DFT results

At the DFT-r2SCAN level, an O atom (bonded to 1 In, 1 Ga and 1 Zn at 1.82 to 2.05 Å) (the lower in coupling of 2 such) in amorphous InGaZnO4 of low density (5.24 g/cm³) (defect-free, quenched sample 5) (remark: such values missed their lab check; a learned potential made the glass; the sign means little, as η is near 1) shows a ¹⁷O QCC (C_Q) of -4.18 MHz and a quadrupolar asymmetry of 0.92.